* Y₈C₃O [R3̄m, No. 166]: r²SCAN+rVV10 volume per atom 22.0 A^3/atom
* Au₂Sb₃Xe₂F₁₉ [P1̄, No. 2]: r²SCAN+rVV10 ΔE_hull 1 meV/atom, atomization energy per atom 3.23 eV/atom, crystal density 5.24 g/cm^3, formation energy with SOC -1.965 eV/atom
* monoclinic zirconia, La–Ti complex (La_Zr–Ti_Zr): HSE06 hybrid DFT (remark: the host may rearrange around La_Zr–Ti_Zr(+2); the host may rearrange around La_Zr(+1)) association energy (energy cost of separating the pair) for La_Zr⁺ + Ti_Zr⁺ ⇌ (La_Zr-Ti_Zr)²⁺ 0.47 eV
* Ca₂AgFeO₃Se [P4/nmm, No. 129], (102) slab, a half layer of O termination above Fe, a half layer of O and Ca: r2SCAN meta-GGA sphere-integrated magnetisation of the outermost iron atoms 3.52 Bohr magnetons
* Fe₆CoSi [P4/mmm, No. 123], (101) slab, a half layer of Fe termination above 2 Fe and CoSi: r2SCAN meta-GGA E_surf 2.61 J m⁻²
* Nb₂SiTe₄ [P2₁/c, No. 14]: r²SCAN+rVV10 electron affinity of the monolayer 4.24 eV, monolayer thickness t (top to bottom atomic plane) 3.76 angstrom, bulk interlayer spacing 7.18 angstrom, minimum interlayer atom–atom distance 3.90 angstrom
* cryolite-type sodium aluminum hexahydride, (001) slab, H termination above H and NaAl, from the bulk band edges: HSE06 hybrid DFT E_vac − E_VBM 5.30 eV
* ordered InSb₀.₅P₀.₅ [P4̄m2, No. 115], (001) slab, In termination above P: r²SCAN+rVV10 electron work function 3.74 eV
* rubidium tungstate (Rb₂WO₄) [C2/m, No. 12], Ta dopant on a W site (Ta_W): r²SCAN with HSE06 band edges (remark: further charges may be stable) trap level Et − Ev (0/-) 2.53 eV, trap depth Ec − Et (0/-) 3.65 eV
* NbVF₆ [P1̄, No. 2], (011) slab, F termination above 2 F, from the bulk band edges: r²SCAN+U E_vac − E_VBM 4.85 eV
* YbOs2Si2 [I4/mmm], (001) surface, ending in half a plane of Yb over Si: r2SCAN meta-GGA E_surf 1.54 J m⁻²
* FePd7 [Fm-3m], (100) surface, ending in FePd3 over 4 Pd: r2SCAN meta-GGA electron work function 4.92 eV